Calculated properties

| Compound | Symmetry | Method | Average volume per atom [A^3/atom] |
|---|---|---|---|
| CrGaSe2 | Fd-3m, cubic | GGA-PBE | 21 |
| HfCu3LiSe4 | P-43m, cubic | HSE06 hybrid DFT | 22 |
| MoZrI2Cl5 | Pc, monoclinic | r²SCAN+U | 36 |
| W2BaK2O8 | R-3m, rhombohedral | r2SCAN meta-GGA | 17 |
| OsFePb2O6 | I4/m, tetragonal | r²SCAN+U | 12 |
| SrY2Se4 | C2/m | HSEsol | 30 |
| MgTm2O4 | Fd-3m, cubic | r2SCAN meta-GGA | 14 |
| PtNa2Br6 | P-31m, trigonal | r²SCAN+rVV10 | 27 |